DFT results

MoOCl4(ads) → MoOCl3(ads) + Cl(ads) on Mo(110) at a C2H5 precoverage of 3.6 nm⁻², surface cell area 1.12 nm² / RPBE//rev-vdW-DF2 (remark: the layer rearranges into a higher form than its reference, and a lower one may exist; the clean surface's value is doubtful; the top lies below the separated reactants or products) / change in apparent activation energy relative to the clean surface, both measured from the gas phase: 1.03 eV
a free-standing (-111) film of 5 cation layers cut from monoclinic (P21/c) ZrO2, with 1 NH3 taken up on each face per 44 Å² cell / one-shot HSE06 on r2SCAN+rVV10 orbitals and geometries (remark: not checked against measurements) / surface formation energy (mean of both faces, relative to the crystal and free NH3 at 0 K): 0.70 J/m2 / relative energy (references: bulk monoclinic P21/c and free NH3, 0 K): 193.5 meV per cation / binding energy per adsorbed NH3 relative to the pristine film (negative for favorable binding): -0.956 eV
gas-phase reaction Zr(iBu)Cl3 → ZrCl3 + iBu / ωB97M(2)//PBE0-D3(BJ) (remark: not checked against measurements) / bond dissociation enthalpy at 298 K: 286.4 kJ/mol
dissociation of Ta(NH3)F5* into Ta(NH3)F4* and F* on N-terminated ε-TaN(10-11) / RPBE//rev-vdW-DF2 / ETS − EIS, with the adsorbed reactant as initial state: 0.18 eV
second transition state in the aqueous cleavage of the Si-H bond of Si(OSiH3)3-H (a cluster model of silicon's native oxide) by NH2O⁻, 3 further explicit waters, etchant at 1 mol/L, associative path; at this point: Si-O forms and H transfer / B3LYP-D4/C-PCM / interatomic distance r(Si-H) for the bond to the departing group: 1.508 Å / imaginary-mode frequency νi (magnitude): 893 1/cm / Si···O distance for the bond being formed: 1.941 Å / angle between the forming bond and the leaving-group bond: 86 degrees
the reaction SiH4* → SiH3* + H* on Si-terminated C54-TiSi2(111) precovered with 4.4 CH3CH(CH3)O per nm², 1.36 nm² cell / harmonic transition-state theory on r2SCAN+rVV10//rev-vdW-DF2 (remark: the same calculation in rev-vdW-DF2 missed its lab check on clean surfaces' barriers; the layer has a lower arrangement that the search missed; the surface itself rearranges; counts from the reactant's rearranged layer; the top may be too high, as its layer is in a higher form than the reactant's; the search may have missed a lower arrangement of the layer) / log10(sr) at 300 °C, with sr the reactive sticking coefficient without blocking by the layer: -8.0
dissociative ionization of gaseous CF3CH2I into CF3CHI + H⁺ + 2 e⁻ by electron impact, parent molecule: 1,1,1-trifluoro-2-iodoethane / B2GP-PLYP-D3(BJ)//ωB97X-D3(BJ) (remark: this method's mean absolute error is over its lab check's limit) / thermochemical threshold Eth(0 K): 17.76 eV
clean Mo(110) vs. amorphous SiO2 with 4.1 OH/nm², initial uptake of Mo(CO)6 after the inhibitor (dimethylamino)trimethylsilane (100 Pa; a full layer wherever it stays), P_prec = 10 Pa / transition-state theory on optB88-vdW//r2SCAN+rVV10 (no better than guessing on published processes) (remark: r2SCAN+rVV10 missed its lab check on sticking probabilities; first steps on ideal surfaces, not a film's selectivity; one patch of a glass that a learned potential made; the slab has a lower form; this approach missed its lab check on selectivity; uptake on Mo(110) is rough; uptake on SiO2 is rough) / orders of magnitude by which uptake on Mo(110) is faster than on SiO2 at 150 °C: 11.2 / orders of magnitude by which uptake on Mo(110) is faster than on SiO2 at 250 °C: 8.8